{"compound": "fourfold-coordinated vacancy adjacent to Sc in HfO2 at Δμ(O) = −1 eV", "method": "HSE06 hybrid DFT", "remark": "Fermi level 2 eV below the conduction edge", "formation energy E_f [eV]": 4.12}